DFT results

DFT (r2SCAN) gives Cd substituting for In in In2GaAs2Sb (I-4m2) (1 in 10) an energy of substitution of 0.7 eV.

DFT (PBEsol) predicts that zirconium at the lanthanum position (next to 4 Al and 4 Mg) in Al2La3Mg (P-3m1) (on 1 of 18 sublattice sites) has an energy of substitution of 0.4 eV.